{"formula": "Ti2Au2InGa3", "sg": "Fmmm", "xc": "DFT (r2SCAN)", "mean distance from Ga to its 12 nearest neighbours [Å]": 2.874}
{"formula": "Mn6AlGa2Si3", "sg": "Immm", "xc": "DFT (PBEsol)", "mean distance from Ga to its 12 nearest neighbours [Å]": 2.568}